{"formula": "wurtzite gallium(III) nitride", "case": "Ga-site Mo, charge +2, spin 1/2, about Cs symmetry, nucleus: N with 1 Mo at 1.93 Å and 3 Ga at 2.03 Å, 1.93 Å from the atom with the most spin", "xc": "DFT-HSE06", "¹⁴N HFC principal value A_ii (lowest in magnitude) [MHz]": 3.11, "¹⁴N HFC principal value A_ii (second largest in magnitude) [MHz]": -4.68, "largest-magnitude principal component of the nitrogen-14 hyperfine interaction [MHz]": -5.54, "core contribution to A_iso(¹⁴N) [MHz]": -1.15}
{"formula": "wurtzite aluminium nitride", "case": "vacancy–Sc defect pair (V_N–Sc_Al), charge +2, spin 1/2, about Cs symmetry, nucleus: N with 4 Al at 1.84 to 1.93 Å, 3.55 Å from the atom with the most spin, mean of 2 alike", "xc": "DFT-HSE06", "¹⁴N HFC principal value A_ii (lowest in magnitude) [MHz]": 4.31, "¹⁴N HFC principal value A_ii (second largest in magnitude) [MHz]": 4.33, "largest-magnitude principal component of the nitrogen-14 hyperfine interaction [MHz]": 7.58, "core contribution to A_iso(¹⁴N) [MHz]": -0.89}
{"formula": "h-boron nitride", "case": "vacancy–Al defect pair (V_N–Al_B), at the measured lattice, charge 0, spin 1/2, about C2 symmetry, nucleus: N with 3 B at 1.43 to 1.46 Å, 1.43 Å from the atom with the most spin, mean of 2 alike", "xc": "DFT-HSE06", "¹⁴N HFC principal value A_ii (lowest in magnitude) [MHz]": 0.66, "¹⁴N HFC principal value A_ii (second largest in magnitude) [MHz]": 1.56, "largest-magnitude principal component of the nitrogen-14 hyperfine interaction [MHz]": 3.62, "core contribution to A_iso(¹⁴N) [MHz]": -0.04}